Calculated properties

Formula & Symmetry & Functional & Result \\
\hline
InSb₄Te₇ & P3̄m1 & optB86b-vdW & crystallographic density Dx 6.45 g/cm^3; energy relative to competing phases 5 meV atom⁻¹; N(EF) 0.37 per eV per atom \\
Ba₃NbO₆ & P1 & HSE06, on the structure from r2SCAN+rVV10 & high-frequency dielectric constant ε∞ 4.22 \\
Ta3V2B6 & Cmmm & Ziman's formula (on r2SCAN's electron-phonon coupling, with PBEsol's spin-orbit correction) & d ln ρe-ph/dT at T = 300 K (r2SCAN, SOC-corrected where applicable) 0.456 % per K \\
ordered Mg₀.₂₅Zn₀.₇₅S & P4̄3m & a calculation of effective masses (r2SCAN on HSE06's structure, without spin-orbit coupling) & m*_DOS,e 0.22 m₀; hole density-of-states effective mass 2.76 m₀; average hole effective mass 0.94 m₀; smallest splitting between the lowest and next conduction bands near the conduction band minimum 0.93 eV; smallest principal value of the conduction-band effective mass tensor 0.22 m₀; largest principal value of the conduction-band effective mass tensor 0.22 m₀ \\